Computed values

tetragonal FePt3 in No. 139, +0.75% biaxial strain in the (001) plane; r²SCAN+rVV10; net spin moment 1.07 μB/atom [measured: unstrained FePt3 (disordered, Fm-3m): saturation moment per atom 1 μB (disordered by plastic deformation, 24.9 at.% Fe)]
rhombohedral V2Se3SH2 in No. 160; HSE06+D3; mean atomic volume 14.4 Å³ per atom
GaAl7P2As6 in Pm; PET-OMAD-S (machine-learned potential) (remark: without LO-TO splitting); highest optical phonon frequency at Γ 419 1/cm
trigonal PbZn2S3 in No. 156; DD-PBE0; calculated energy band gap 1.75 eV
triclinic ScSeCl7 in No. 1; GW (G₀W₀@r²SCAN); calculated minimum direct energy gap 5.436 eV
orthorhombic BaP2O4H4 in No. 68, -0.5% uniaxial strain along [001]; DD-r²SCANH; calculated energy band gap 8.36 eV
triclinic C24H18N6 in No. 2, at 0.5 GPa; LDA (remark: doubtful: the gap is so narrow that the bands may be crossed or inverted); calculated energy band gap 0.14 eV
FeNi9Cu2 in P4/mmm, -2.4% uniaxial strain along [001]; r2SCAN; average transverse strain 0.973 %
orthorhombic CoPtGe8 in No. 21; N12 (remark: doubtful: it includes the strain energy of another functional's geometry); E_form -0.19 eV per atom
K5AuAs2 in R-3m; r2SCAN; E_form -0.57 eV per atom
Ag4SnSb in P4mm; PBEsol; elastic modulus C33 147.6 GPa; elastic modulus C44 5.13 GPa; Poisson's ratio ν_H in the Hill approximation 0.425
TaRh in P21/m; PBEsol (remark: without LO-TO splitting); highest optical phonon frequency at Γ 212 1/cm
monoclinic Ca2NiN2 in No. 12; PET-OMat-S (machine-learned potential); Hill-averaged shear modulus G_H 42.27 GPa; aggregate Young's modulus Y (VRH) 106.5 GPa; Poisson's ratio ν_H in the Hill approximation 0.260; longitudinal wave velocity of the polycrystalline aggregate 6.014 km s⁻¹; polycrystalline shear wave velocity 3.425 km s⁻¹; Debye temperature from elastic wave velocities 455.7 K
cubic Pd2MnGa in No. 225, on the lattice of Co2MnGa; PBEsol; max. atomic spin moment m_s 3.232 μ_B
orthorhombic Ta2Ag in No. 69; HSE06; near-Fermi-level density of states (DOS, window half-width ≈ 0.2 eV) 0.481 states/eV per atom; avg. Fermi velocity v_F 5.487 10⁵ m/s
cubic CaCo7O12 in No. 204; HSE06 (remark: not the ground state); net spin moment 0.35 μB/atom
rhombohedral ordered ReS1.5Se0.5 in No. 160; HSE06+D3(BJ); calculated energy band gap 0.00 eV
triclinic C12H10Cl2ZnN2O4 in No. 2, +3% uniaxial strain along [100]; rVV10; mean atomic volume 10.6 Å³ per atom
tetragonal Ba2VInAl2S8 in No. 111; r²SCAN+rVV10; mean atomic volume 26.5 Å³ per atom
BaMgZnGa2 in F222; r2SCAN; near-Fermi-level density of states (DOS, window half-width ≈ 0.4 eV) 0.423 states/eV per atom; energy relative to the ordered I-4m2 structure -3.895 meV per atom
cubic NbCu3 in No. 225; TM; E_form 0.09 eV per atom
Cs2Li4WO6 in P-3m1; PBEsol; softest optical mode frequency at q = 0 (negative if unstable) -91.01 1/cm
C5H4As2O3Se2 in P-1, at 2 GPa; HSE06+D3; calculated minimum direct energy gap 2.168 eV
tetragonal Ti4Ru2NiAl9 in No. 99; optB86b-vdW (remark: doubtful: it includes the strain energy of another functional's geometry); E_form -0.43 eV per atom